| Crystal | Symmetry | Case | experiment | Functional | Remark | Result |
|---|---|---|---|---|---|---|
| rutile GeO2 | P42/mnm | (100) surface, 11.1 Å film | - | PBE0@PBE | - | conduction band minimum below the vacuum level 5.45 eV |
| orthorhombic Ga$_{2}$SeS | Pmn2$_{1}$ | - | - | DFT (LDA) | doubtful: it includes the strain energy of another functional's geometry | formation enthalpy -0.59 eV per atom |
| orthorhombic perovskite barium titanate | - | neutral vacancy on the Ti sublattice, 30 atoms per supercell | - | RPBE | - | cell spin magnetic moment 4 μB; maximum atom-resolved spin moment 0.452 μB |
| Sc$_{4}$SeTe$_{4}$S | - | ultrathin sheet | - | MACE-MPA-0 (machine-learned potential) | - | formation enthalpy -1.25 eV per atom |
| cubic SiGe$_{7}$ | P$\bar{4}$3m | - | - | DFT-r2SCAN | - | polycrystalline transverse sound velocity 3.399 km/s; θ$_{D}$^el 395.8 K |
| monoclinic Sb$_{4}$Se$_{3}$Te$_{3}$ | Cm | ultrathin sheet, 2 monolayers | - | DFT-r2SCAN | doubtful | conduction band minimum below the vacuum level 4.67 eV |
| Sb3GaSe4Te2 | Cm | sheet, 1 layer | - | DFT (LDA) | - | formation enthalpy -0.16 eV per atom |
| alpha-iron | - | (001) facet, thickness t = 18.4 Å | work function 4.4 eV ((001) face, approximate value) | DFT (LDA) | - | workfunction 3.82 eV |
| 2H graphite (carbon) | - | - | a = 2.47, c = 6.724 Å (2H graphite, X-ray powder diffraction), density 2.25 g/cm³ (hexagonal (graphite)) | r2SCAN+rVV10 | - | unit cell dimension a 2.455 Å; lattice parameter c 6.697 Å; mass density 2.282 g/cm3; avg. NN distance r$_{NN}$ 1.418 Å; mean interlayer d-spacing 3.348 Å |
| trigonal Pt$_{2}$SSe$_{2}$Te | P3m1 | P-for-S substitution, 1 out of 4 | - | rev-vdW-DF2 | - | electronic density of states near the Fermi level (within about 0.4 eV) 0.288 states/eV per atom |
| Li2PbO3 | C2/c | - | - | MACE-MPA-0 (machine-learned potential) | - | volume per atom 11.3 Å3/atom |
| TiNbRu4Al2 | R-3m | Hf substituting for Nb, 1 in 4 | - | DFT-r2SCAN | - | unit cell dimension a 4.323 Å; lattice parameter c 21.18 Å; average distance from the dopant site to its 8 nearest neighbors 2.682 Å; ΔV$_{atom}$/V$_{atom}$ 0.500 % |
| Al2PSb | Pmn21 | - | - | rSCAN | doubtful: it includes the strain energy of another functional's geometry | formation enthalpy -0.48 eV per atom |
| In4P2AsSb | Amm2 | neutral In vacancy (next to 2 As and 2 P), 32-atom cell | - | DFT-r2SCAN | - | average displacement of first-nearest-neighbor atoms away from the defect site -0.199 Å; largest displacement of a host atom 0.285 Å |
| CsRbTeSe4 | Cm | - | - | DFT-PBE | - | conduction-band effective mass 0.43 m0 |
| monoclinic Ge$_{3}$Si$_{3}$N$_{8}$ | Cc | Sb-for-Ge substitution (site 2 of 3), 1 out of 6 | - | DFT (LDA) | doubtful: the moment doesn't fit the electron count, so bands are partly filled on this k-mesh | cell spin magnetic moment 0.721 μB; maximum atom-resolved spin moment 0.207 μB |